Computed values

crystal & symmetry & system & functional & remark & result \\
\hline
alpha-trisilicon tetranitride & - & interstitial B (B_i) & G0W0@r2SCAN + r2SCAN relaxation energies & a lower state may be missing; the guest may have taken a host atom's site; the host's gap may be too narrow; not converged with the cell's size; not checked against measurements & transition level above valence band (+2/+1) 2.23 eV; transition level above valence band (+1/-1) 4.01 eV \\
carbon (C) & Fd-3m, #227 & interstitial Si (Si_i) & DD-RSH-CAM & a lower state may be missing; not converged with the cell's size; this method missed its lab check & transition level above valence band (+1/0) 1.43 eV; transition level below conduction band (+1/0) 4.12 eV; transition level above valence band (0/-1) 3.11 eV; transition level below conduction band (0/-1) 2.44 eV \\
a-InGaZnO (In:Ga:Zn = 3:2:1) with one O atom replaced by N & - & fourfold O site in the pristine host, with Ga at 2.00 Å and In at 2.15, 2.17 and 2.23 Å & r²SCAN & a learned potential made the glass; not checked against measurements, and a related check on crystals missed; one site in one model & transition level above valence band (+1/-1) 0.45 eV \\
2H-MoS2 & P63/mmc & interstitial Mg & r2SCAN+rVV10 with HSE06 band edges & a lower state may be missing; a charge may not be stable & transition level above valence band (+2/+1) 1.17 eV; transition level below conduction band (+2/+1) 0.31 eV \\
rhombohedral BaTiO3 & R3m & Ge on Ba's site & G0W0@r2SCAN + r2SCAN relaxation energies & the host's gap is unsure; not converged with the cell's size; not checked against measurements & transition level above valence band (+2/0) 1.73 eV \\
4H-carborundum & P63mc, #186 & interstitial N (N_i) & HSE06 & a lower state may be missing; a charge may not be stable; the host's gap may be too narrow; this method missed its lab check & transition level above valence band (+2/+1) 0.11 eV; transition level below conduction band (+2/+1) 3.03 eV \\
gallium(III) arsenide (GaAs) & - & complex formed by antisite As on the Ga sublattice and an O atom occupying an As lattice site (As_Ga–O_As), ground-state configuration in each charge state & HSE06 & - & transition level above valence band (+1/-1) 1.22 eV; pressure coefficient of the transition level's height above the valence band (+1/-1) 8 meV/GPa; pressure coefficient of the transition level's depth below the conduction band (+1/-1) 110 meV/GPa \\
zinc telluride (ZnTe) & - & I atom occupying a Te lattice site (I_Te) & DD-RSH-CAM & spin-orbit coupling matters here, and is left out; this method missed its lab check & transition level above valence band (+1/-1) 2.44 eV; transition level below conduction band (+1/-1) 0.37 eV \\
IGZO (ZnInGaO4) & R3m, #160 & Bi atom occupying an In lattice site (Bi_In) & G0W0@r2SCAN + r2SCAN relaxation energies & spin-orbit coupling matters here, and is left out; a charge may not be stable; the host's gap may be too narrow; not converged with the cell's size; not checked against measurements & transition level above valence band (+2/+1) 1.74 eV; transition level above valence band (+1/0) 1.86 eV \\
rhombohedral yttrium oxide fluoride & - & N atom occupying a F lattice site (N_F) & r2SCAN with HSE06 band edges & an unsure finite-size correction; the carriers may be the host's own; a charge may not be stable; the host's gap may be too narrow & transition level above valence band (+4/+3) 1.10 eV; transition level below conduction band (+4/+3) 5.54 eV \\
interstitial Ca atom in hydrogenated amorphous carbon (a-C:H) containing 36 at.% H & - & lowest-energy site per supercell, averaged over supercells & DD-PBE0 on r2SCAN geometries & not checked against measurements; the glass is a bond-switching model; charge or spin leaves the guest in some cells & transition level above valence band (+2/+1) 0.86 eV \\
B-tantalum(V) oxide & - & interstitial H (H_i) & DD-RSH-CAM & a lower state may be missing; a charge may not be stable; not checked against measurements & transition level above valence band (+1/0) 5.02 eV; transition level below conduction band (+1/0) 0.63 eV; transition level above valence band (0/-1) 5.25 eV; transition level below conduction band (0/-1) 0.40 eV \\
alpha-aluminium oxide & - & interstitial Au (Au_i), total magnetic moment 0 μB for q = +1 and 1 μB for q = 0, metastable configuration at q = +1 & DD-r2SCAN & one charge is never the lowest (negative U) & transition level above valence band (+1/0) 6.75 eV; transition level below conduction band (+1/0) 3.40 eV \\
cubic SrTiO3 & Pm-3m & Ru on Ti's site & r2SCAN with HSE06 band edges & not converged with the cell's size; less sure for a partly filled d or f shell; a charge may not be stable; the host's gap is unsure & transition level above valence band (+4/+3) 0.67 eV; transition level below conduction band (+4/+3) 2.66 eV \\
ScAl7N8 & Cm & interstitial Ru, an ordered alloy & HSE06 & a lower state may be missing; less sure for a partly filled d or f shell; the host's gap may be too narrow; this method missed its lab check & transition level above valence band (+3/+2) 0.98 eV; transition level below conduction band (+3/+2) 4.40 eV; transition level above valence band (+2/+1) 3.27 eV; transition level below conduction band (+2/+1) 2.11 eV \\
wurtzite beryllia & - & C atom occupying an O lattice site (C_O) & DD-RSH-CAM & the host's gap may be too wide & transition level above valence band (+4/+3) 3.31 eV; transition level below conduction band (+4/+3) 8.37 eV; transition level above valence band (+1/0) 4.46 eV; transition level below conduction band (+1/0) 7.21 eV; transition level above valence band (0/-1) 5.66 eV; transition level below conduction band (0/-1) 6.01 eV \\